{"compound": "Co(CH2CHCH2)(CO)3* → Co(CH2CHCH2)(CO)2* + CO* on I-precovered, Si-terminated CoSi2(111) (6.1 I/nm²)", "system": "cell cross-section 1.49 nm^2", "method": "RPBE//rev-vdW-DF2", "remark": "the barrier may be far too high, as the path may not begin at the reactant's lowest pose; the layer rearranges into a higher form than its reference, and a lower one may exist; the search may have missed a lower arrangement of the layer; no saddle was found on the path; it binds differently on the clean surface", "E_max(covered) − E_max(clean) along the proposed path, each referenced to the gas [eV]": 0.97}
{"compound": "Ir(CH2CHCH) adsorbate on the Si-terminated (011) surface of IrSi (axis setting b < a < c) precovered with 2.5 Cl atoms per nm²", "system": "cell cross-section 1.57 nm^2", "method": "r2SCAN+rVV10//rev-vdW-DF2", "remark": "the same calculation in rev-vdW-DF2 missed its lab check on clean surfaces", "formation energy relative to Ir(s), CH4(g) and H2(g) [eV]": 3.35, "adsorption energy relative to that on the clean surface (positive = destabilized) [eV]": -0.05}
{"compound": "alpha-quartz SiO2", "system": "sulfur–hafnium complex (S_O–Hf_Si), energetically preferred configuration in each charge state", "method": "DD-r2SCAN", "remark": "not checked against measurements", "defect relaxation volume in charge state +1 at E_F = E_VBM [Å³]": 26.8, "relaxation volume of the defect with charge +1, electron chemical potential at the CBM [Å³]": 47.5}
{"compound": "the aqueous cleavage of the Si-N bond of Si(OH)3-NHSiH3 (a cluster model of silicon nitride) by HF2⁻", "system": "6 further explicit waters, etchant at 1 mol/L, associative path", "method": "ωB97M-V/C-PCM//B3LYP-D4", "remark": "this method missed its lab check; ωB97M-V's Si-N barriers are far below those from measured etch rates", "Gibbs free energy of activation ΔG‡ at 25 °C for the greatest climb from the reactants or any previously reached minimum [kJ/mol]": 59.6, "log10 of the Eyring rate constant per bond (s⁻¹) at 25 °C and 1 M etchant": 2.4}